rev-vdW-DF2 gives Cu(hfac)(vtms) adsorbed on Al-terminated θ-CuAl2(001) precovered with 13.7 H per nm² (1.83 nm² cell, hfac: hexafluoroacetylacetonate, vtms: vinyltrimethylsilane, SiC5H12) (remark: the surface itself rearranges; the layer rearranges into a higher form than its reference, and a lower one may exist; it may split as it lands; may include a further rebuilding of the surface) a Cu–O bond distance in the adsorbate of 2.10 Å, a r_max(O–C), adsorbate-internal bonds of 1.46 Å and a r_max(C–F), adsorbate-internal bonds of 1.37 Å.